{"formula": "ZnY4N3", "sg": "P63/mmc", "xc": "r²SCAN", "remark": "the magnetic order is undecided", "net magnetization [μB per atom]": 0.08}
{"formula": "SnHgAg2SeS3", "sg": "P1", "xc": "r2SCAN+rVV10", "net magnetization [μB per atom]": 0.00}
{"formula": "KRbO", "sg": "R-3m", "xc": "vdW-DF3-opt2", "net magnetization [μB per atom]": 0.00}
{"formula": "In8Zn7BeP8S8", "sg": "P1", "xc": "HSE", "net magnetization [μB per atom]": 0.00}
{"formula": "GaSmCa", "sg": "Pnma", "xc": "r²SCAN", "remark": "4f moments left out", "net magnetization [μB per atom]": 0.00}
{"formula": "Pd3As", "sg": "Pnma", "xc": "r²SCAN", "net magnetization [μB per atom]": 0.00}
{"formula": "beta-hafnium molybdate", "sg": "C2/c", "xc": "r²SCAN", "net magnetization [μB per atom]": 0.00}
{"formula": "CsBrF", "sg": "I4/mmm", "xc": "HSE06+D3", "net magnetization [μB per atom]": 0.00}
{"formula": "Lu6Ge4O17", "sg": "P2/c", "xc": "HSE", "net magnetization [μB per atom]": 0.00}
{"formula": "CeRu2CP", "sg": "Cmcm", "xc": "r²SCAN", "remark": "the magnetic order is undecided", "net magnetization [μB per atom]": 0.00}
{"formula": "Mg3Si2", "sg": "P4/mbm", "xc": "r²SCAN", "net magnetization [μB per atom]": 0.00}
{"formula": "Sr8RhPa3F44", "sg": "P1", "xc": "r²SCAN", "remark": "the magnetic order is undecided", "net magnetization [μB per atom]": 0.04}
{"formula": "Pd3NiSi4", "sg": "P21/m", "xc": "r²SCAN", "net magnetization [μB per atom]": 0.00}
{"formula": "CuCa2", "sg": "Pnma", "xc": "optB86b-vdW", "net magnetization [μB per atom]": 0.00}
{"formula": "Li2SnTeO6", "sg": "P-31c", "xc": "r²SCAN", "net magnetization [μB per atom]": 0.00}
{"formula": "W4CuLa2RbO16", "sg": "P1", "xc": "HSE", "net magnetization [μB per atom]": 0.00}
{"formula": "C4H10N2S", "sg": "P21/c", "xc": "r2SCAN+rVV10", "net magnetization [μB per atom]": 0.00}
{"formula": "BiSr2", "sg": "I4/mmm", "xc": "r2SCAN+rVV10", "net magnetization [μB per atom]": 0.00}
{"formula": "Ru2CaO6", "sg": "P-31m", "xc": "r²SCAN", "net magnetization [μB per atom]": 0.00}
{"formula": "Ta3Bi7O18", "sg": "C2/m", "xc": "r²SCAN", "net magnetization [μB per atom]": 0.00}
{"formula": "Mg7Al16SnGe8N32", "sg": "I-42m", "xc": "r2SCANh", "net magnetization [μB per atom]": 0.00}
{"formula": "Th2OsI", "sg": "R-3m", "xc": "r2SCAN+rVV10", "net magnetization [μB per atom]": 0.00}
{"formula": "wurtzite-stannite copper zinc tin sulphide", "xc": "r2SCANh", "net magnetization [μB per atom]": 0.00}
{"formula": "PtNa2Te2", "sg": "Cmc21", "xc": "r2SCAN+rVV10", "net magnetization [μB per atom]": 0.00}